First-principles data

With r²SCAN, we obtain for Ta4Nb2Sn3C3 in C2/c a N(EF) of 0.36 per eV per atom.
Calculations on C17H12BrN3O6 in P-1, #2 with r2SCAN+rVV10 yield a N 2p orbital occupancy per atom of 1.8, an occupied N 2p band center relative to the valence band maximum of -8.43 eV, a Br 4p orbital occupancy per atom of 5.0 and an occupied Br 4p band center relative to the valence band maximum of -2.35 eV.
With r2SCAN+U, we obtain for Sr2DyCu2GaO7 in Ima2, #46 an average Bader volume per Sr atom of 16.4 Å^3, an average Bader volume per Dy atom of 12.7 Å^3, an average Bader volume per Cu atom of 9.6 Å^3, an average Bader volume per Ga atom of 9.6 Å^3 and an average Bader volume per O atom of 13.4 Å^3.
With r2SCAN+rVV10 shifted to the HSE06 gap, we obtain for Rb2PbCl6 (rubidium hexachloroplumbate(IV)) in Fm-3m, #225 a direct contribution to the absorption coefficient at 589 nm of 0.00 per μm and an ideal solar cell efficiency for a 0.5 μm thick absorber with direct absorption only of 7.3 %.